Computed values

crystal; space group; system; method; remark; result
Sn4Ni3; C2/m, no. 12; Ni3Sn4-type structure, axes b < c < a, β = 105°, in shear on (001) along [010], other stresses relaxed; r2SCAN; -; "distance between the Ni-Ni neighbours that the load stretches most (at 0% shear strain) 2.644 Å; distance between the Ni-Ni neighbours that the load stretches most (at 1.4% shear strain) 2.660 Å; distance between the Ni-Ni neighbours that the load stretches most (at 3.5% shear strain) 2.686 Å; distance between the Ni-Ni neighbours that the load stretches most (at 7% shear strain) 2.737 Å; distance between the Ni-Ni neighbours that the load stretches most (at 10.5% shear strain) 2.800 Å; distance between the Ni-Ni neighbours that the load stretches most (at 14% shear strain) 2.876 Å"
N2 on Al-terminated D0₂₃-ZrAl3(110); -; -; detailed balance with unit sticking on optB88-vdW//rev-vdW-DF2; the same calculation in rev-vdW-DF2 missed its lab check on binding energies; "log10 of the desorption rate constant in s⁻¹ (200 °C) 8.5; log10 of the desorption rate constant in s⁻¹ (300 °C) 10.0; log10 of the desorption rate constant in s⁻¹ (400 °C) 10.9"
α-cristobalite SiO2(101) with 4.9 Cl per nm²; -; "etch step (*O)SiCl3 + HCl(g) + H2O(g) → *OH + H2O(g) + SiCl4(g) (HCl breaking the last Si-O back bond, with H2O as the proton's relay; once the site has reacted with 2 HCl), 1.63 nm² cell"; r²SCAN+rVV10; this method missed its lab check on barriers; "activation barrier (from the adsorbed state) 1.56 eV; transition-state energy (relative to the separated reactants) 0.85 eV; reverse barrier (from the adsorbed products) 1.58 eV; overall barrier (largest rise from any state to a later one, desorption included) 1.56 eV"
an O vacancy with added 2 H near the interface of monoclinic HfO2(001) on amorphous SiO2; -; 2.5 Å into the monoclinic HfO2 from interface 1; HSE06; "one site in one model; not checked against measurements"; binding energy (positive if bound) relative to 2 free H atoms (Fermi level at the CBM of monoclinic HfO2) 5.68 eV
amorphous InGaZnO4 of low density (4.75 g/cm³); -; "In atom (neighbours O at 2.05, 2.12 and 2.15 Å; nearest metal Zn at 3.04 Å; 3.51 Å from the defect) with the most spin in its sphere at an O vacancy holding one H (charge 0; as H on metal; the missing O was bonded to 1 Ga and 2 Zn; nearest metals Ga at 1.7 Å, Zn at 2.8 Å, Zn at 2.8 Å, In at 3.0 Å and In at 3.6 Å)"; r2SCAN; "a learned potential made the glass; this form is never the stable one in HSE06"; "net s spin on the atom (in its PAW sphere) 0.216 electrons; net p spin on the atom (in its PAW sphere) 0.111 electrons; net d spin on the atom (in its PAW sphere) -0.007 electrons"
amorphous form of Ga2O3; -; "Ga atom (bonded to 4 O; 3.98 Å from the defect) at an O vacancy (charge +2; the missing O was bonded to 3 Ga; nearest metals Ga at 1.9 Å, Ga at 2.1 Å, Ga at 2.4 Å, Ga at 3.5 Å and Ga at 3.5 Å)"; HSE06 on r²SCAN geometries; "such values missed their lab check; a learned potential made the glass"; quadrupole coupling C_Q of ⁷¹Ga 13.7 MHz
Nb3Al (triniobium aluminide); Pm-3n, no. 223; isolated [111] wire in vacuum, 0.63 nm in diameter,, 16 atoms per unit cell, composition Al4Nb12; r2SCAN; "partly reconstructed from the ideal cut; magnetic here, unlike the bulk, perhaps spuriously"; "mean change in bond length on relaxing from the ideal cut -5.0 %; largest distance between nuclei across the wire 5.2 Å"
β-Si3N4(0001) with 6.0 NH2 and 6.0 NH per nm²; -; etch step (*N)2(*NH)Si(SH) + HCl(g) → (*N)2(*NH)SiCl + H2S(g) (HCl replacing SH), 1.50 nm² cell; r²SCAN+rVV10; "this method missed its lab check on barriers; a higher saddle may lie on the way; a lower path may exist; the saddle may be that of another motion"; "transition-state energy (relative to the separated reactants) 1.23 eV; reverse barrier (from the adsorbed products) 1.87 eV"
amorphous 1:4:1 indium-gallium-zinc oxide; -; "Ga atom (bonded to 4 O; 3.23 Å from the defect) at interstitial H (charge +1; as a hydroxyl; nearest metals Zn at 2.5 Å, Ga at 2.5 Å, Ga at 2.6 Å, Zn at 2.6 Å and Ga at 2.7 Å)"; HSE06 on r²SCAN geometries; "such values missed their lab check; a learned potential made the glass; the sign means little, as η is near 1"; quadrupole coupling C_Q of ⁷¹Ga 8.8 MHz
Ti5Si3; P63/mcm; Cl migration by the interstitial mechanism, in the fastest direction, along [001]; PBEsol + harmonic transition-state theory on rescaled r²SCAN geometries and vibrations; "not checked against measurements; one saddle of the network is mostly a move of host atoms, with an assumed prefactor"; "log10 of the diffusivity in m²/s (100 °C) -46.0; log10 of the diffusivity in m²/s (400 °C) -28.4; log10 of the diffusivity in m²/s (800 °C) -20.2; activation energy of diffusion (Arrhenius slope at 400 °C) 2.93 eV; log10 of the diffusion prefactor D0 in m²/s (400 °C) -6.5"
monoclinic HfO2; P21/c; In on Hf's site next to N on O's site, charge +1, spin 1/2, on the O site with 3 Hf at a mean 2.08 Å, about C1 symmetry, nucleus: N with 1 O at 1.39 Å and 2 Hf at 2.14 to 2.25 Å, part of the defect and with the most spin; r²SCAN on HSE06 geometries; -; "quadrupole coupling eQVzz/h of ¹⁴N -7.13 MHz; net spin on the atom (in its Voronoi cell) 0.767 electrons"
gaseous Zr(NHtBu)(OMe)3; -; name: (tert-butylamido)trimethoxozirconium; ωB97X-D3(BJ); -; "Zr-N distance 2.050 Å; shortest Zr-O distance (center to ligand) 1.928 Å; longest Zr-O distance (center to ligand) 1.939 Å; smallest N-Zr-O angle 104 degrees; largest N-Zr-O angle 111 degrees; smallest O-Zr-O angle 109 degrees"
amorphous 1:1:2 indium-gallium-zinc oxide; -; "In atom (neighbours O at 2.02, 2.11, 2.20, 2.26 and 2.28 Å; nearest metal Zn at 2.96 Å; 2.24 Å from the defect) at an O vacancy with one H 2.1 Å away (charge 0; as H on metal; the missing O was bonded to 1 In, 1 Ga and 2 Zn; the metals nearest to the vacant site are Zn at 1.6 Å, Zn at 1.9 Å, In at 2.2 Å, Ga at 3.0 Å and Ga at 3.5 Å)"; LAK on r²SCAN geometries; "not checked against measurements; a learned potential made the glass; it may ionize in a larger cell; the isotropic part lacks core polarization; this form is never the stable one in HSE06"; "isotropic ¹¹⁵In hyperfine coupling 120 MHz; principal ¹¹⁵In hyperfine value (smallest in size) 102 MHz; principal ¹¹⁵In hyperfine value (middle in size) 106 MHz; principal ¹¹⁵In hyperfine value (largest in size) 153 MHz"
GaAs (gallium arsenide); F-43m, no. 216; C replacing As at the Ga-core Frank partial of vacancy type, b = 1/3⟨111⟩, ξ = ⟨110⟩, SF plane (111), best core geometry from the search, supercell length 16.0 Å per defect along the line; r2SCAN; "this method missed its lab check in Si; includes the potential of a charged line, which depends on the cell"; binding energy to the dislocation (positive if they attract, charge -1) 0.38 eV
a layer of atomic F on the Al-terminated γ-TiAl(110) surface; -; indices of the four-atom cell, 4.4 F atoms/nm²; rev-vdW-DF2; this method missed its lab check on pure metals; mean adsorption energy per F atom (F taken from gaseous HF minus ½ H2, negative if exothermic) -1.71 eV
extra lanthanum atom in amorphous SiOₓ where x = 1.75; -; charge state +1, EF at midgap, averaged over the lowest-energy site of each cell; r²SCAN+rVV10 on r²SCAN geometries; "not checked against measurements; the glass is a bond-switching model"; "solution energy (against bulk La) -1.09 eV; solution energy (against a free La atom) -5.31 eV"